Ce-doped tetragonal Hf0.5Zr0.5O2 (P42/nmc) with 6.25% of the cation sites substituted, coherent with the (111) plane of the polar phase at +2% biaxial strain, in its own most stable orientation, one SQS supercell (Hf15Zr15Ce2O64) by DFT (LDA) (remark: the same calculation in r2SCAN+rVV10 missed its lab check; the tetragonal cell is distorted, and is tetragonal only on average) => film energy relative to the polar orthorhombic phase (Pca2_1) film 13.4 meV per formula unit
tetragonal (P42/nmc) HfO2 with Al on 6.25% of the cation sites and compensating vacancies on 1.56% of the O sites, clamped to the polar phase's (111) plane at -1% biaxial strain, in its own lowest orientation, one quasi-random Hf30Al2O63 cell by DFT-PBEsol (remark: the same calculation in r2SCAN+rVV10 missed its lab check; the tetragonal cell is distorted, and is tetragonal only on average) => film energy relative to the polar orthorhombic phase (Pca2_1) film 12.6 meV per formula unit
Pca2₁ Hf0.5Zr0.5O2 with 6.25% Sc on cation sites, compensated by vacancies on 1.56% of O sites, coherent with the (111) plane of the polar phase at +1% biaxial strain, in its own most stable orientation, one SQS supercell (Hf15Zr15Sc2O63) by DFT-r2SCAN (remark: not checked against measurements) => film energy relative to the polar orthorhombic phase (Pca2_1) film 0.0 meV per formula unit
polar orthorhombic (Pca21) ZrO2 with Ca on 3.12% of the cation sites and compensating vacancies on 1.56% of the O sites, clamped to the polar phase's (111) plane at -3% biaxial strain, in its own lowest orientation, one quasi-random Zr31CaO63 cell by r2SCAN+rVV10 (remark: not checked against measurements) => film energy relative to the polar orthorhombic phase (Pca2_1) film -0.5 meV per formula unit